First-principles data

crystal	space group	system	theory	remark	result
Li4ScNbN4	P2/m	-	DFT-PBE	-	hole effective mass (harmonic mean over directions) 0.490 m0
senarmontite (antimony(III) oxide)	-	-	r2SCAN+D4	-	hole effective mass (harmonic mean over directions) 2.146 m0
Pb2HfTiO6	Pmm2	(001) in-plane biaxial strain of +1.6%, no out-of-plane cell relaxation	PBE+U	doubtful	hole effective mass (harmonic mean over directions) 0.611 m0
YNbO4 (yttrium niobate)	P-4m2	-	mBJ	-	hole effective mass (harmonic mean over directions) 1.545 m0
LaNbO4 (lanthanum niobate)	P-4m2	-	WC	-	hole effective mass (harmonic mean over directions) 7.180 m0
Al4SiO8	C2/m	under an applied pressure of 1.5 GPa	DFT-PBEsol	-	hole effective mass (harmonic mean over directions) 5.479 m0
LiGaSSe	I212121	-	DFT-PBE	-	hole effective mass (harmonic mean over directions) 0.494 m0
RbLaHfZrO6	Cm	[010]–[001] shear strain: +3%	DFT-PBE	-	hole effective mass (harmonic mean over directions) 1.415 m0; E(ε) − E(0) 3.020 meV per atom; tangential stress 2.231 GPa
TiSiN2O	Cc	-	vdW-DF-C09	-	hole effective mass (harmonic mean over directions) 2.035 m0
In7P4As3	Cm	-	PBE+D3(BJ)	doubtful: the gap is so narrow that the bands may be inverted	hole effective mass (harmonic mean over directions) 0.053 m0
LaYScAlO6	R3	-	SCAN	doubtful	hole effective mass (harmonic mean over directions) 1.067 m0
MgZnSSe	P3m1	-	DFT (LDA)	-	hole effective mass (harmonic mean over directions) 0.385 m0
beta-silicon nitride	-	(0001) in-plane biaxial strain of +1%, no out-of-plane cell relaxation	GFN1-xTB (tight binding)	-	hole effective mass (harmonic mean over directions) 1.741 m0; E(ε) − E(0) 3.340 meV per atom; avg. in-plane stress (+ = tension) 4.616 GPa
GaAlO3	Cm	(001) in-plane biaxial strain of -3%, no out-of-plane cell relaxation	mBJ	-	hole effective mass (harmonic mean over directions) 3.024 m0
NaLaTi2O6	I-42m	at 8 GPa	optB88-vdW	doubtful	hole effective mass (harmonic mean over directions) 2.092 m0
In2Te3 (indium(III) telluride)	-	two-dimensional (2D) nanosheet, using the Sb2Te3 cell parameters	PBEsol+D3	doubtful	hole effective mass (harmonic mean over directions) 0.238 m0